First-principles data

vdW-DF2 gives CuAgGa$_{4}$As$_{2}$Te$_{4}$ (space group No. 21) an E$_{mix}$ (ref. CuGa$_{2}$AsTe$_{2}$ and AgGa$_{2}$AsTe$_{2}$, both I-4m2) of 4.983 meV atom⁻¹.